First-principles data

Bis(ethylcyclopentadienyl)ruthenium adsorbed on a full inhibitor layer of 1-hexyne (bound by BuCCH → C6H9* + ½ H2; 6.3 per nm²) on clean (0001) facet of Ru (1.57 nm² supercell) was studied in r²SCAN+rVV10, where its shortest H(molecule)–H(inhibitor) distance equals 2.21 angstrom, its vertical position of the precursor's Ru atom relative to the topmost non-hydrogen atom of the unperturbed layer, positive above equals 3.7 angstrom and its Bader net charge of the adsorbate equals 0.01 e.